{"formula": "amorphous 3:2:1 indium-gallium-zinc oxide", "case": "O atom (neighbours Ga at 1.81 Å (which has 4 O), In at 2.14 Å (6 O), In at 2.21 Å (5 O); 3.12 Å from the defect) at an O vacancy (charge 0; the missing O was bonded to 1 In, 1 Ga and 2 Zn; nearest metals Ga at 1.7 Å, Zn at 2.0 Å, In at 2.4 Å, Zn at 2.5 Å and Ga at 3.2 Å)", "xc": "LAK ΔSCF on r2SCAN geometries", "remark": "not checked against measurements; a learned potential made the glass", "core-level O 1s binding-energy shift (relative to its element's mean in the defect-free film) [eV]": -0.18}
{"formula": "non-crystalline In-Zn oxide of metal composition In:Zn = 1:1", "case": "O atom (neighbours Zn at 1.96 Å (which has 3 O), Zn at 1.98 Å (4 O), Zn at 2.17 Å (4 O), In at 2.18 Å (6 O); 2.78 Å from the defect) at interstitial H (charge -1; as H on metal; nearest metals Zn at 1.7 Å, In at 1.9 Å, Zn at 2.9 Å, Zn at 3.3 Å and Zn at 3.4 Å)", "xc": "r2SCAN ΔSCF", "remark": "not checked against measurements; a learned potential made the glass; usually not the lowest form at this charge; includes a lasting rearrangement of the glass; without the cell's charged background, about 0.2 eV higher per unit of positive charge", "core-level O 1s binding-energy shift (relative to its element's mean in the defect-free film) [eV]": 0.35}
{"formula": "α-quartz GeO2", "sg": "P3121", "case": "Y on Ge's site next to a vacancy of O, charge +1, atom: O with 1 Ge at 1.71 Å and 1 Y at 2.07 Å, 2.1 Å from the defect", "xc": "r2SCAN ΔSCF", "remark": "such values missed their lab check", "core-level O 1s binding-energy shift (relative to the perfect crystal) [eV]": -1.09, "initial-state part of the O 1s shift (relative to the perfect crystal) [eV]": -0.94, "final-state (screening) part of the O 1s shift (relative to the perfect crystal) [eV]": -0.15}
{"formula": "SiO2 on the polar faces of GaN", "case": "O atom (bonded to 1 Si at 1.60 Å and 1 Ga at 1.80 Å with an angle of 118°; 5.2 Å from the defect's centre; 1.1 Å into the amorphous SiO2 from the interface at the Ga face (0001) of GaN) at an O vacancy with added H (charge -1; 0.9 Å into the amorphous SiO2 from the interface at the Ga face (0001) of GaN) in a stack", "xc": "r2SCAN ΔSCF on HSE06 geometries", "remark": "atoms' shifts narrowly missed their lab check; one small model of the interface; atoms move off their sites", "core-level O 1s binding-energy shift (relative to the same atom without the defect) [eV]": -0.32}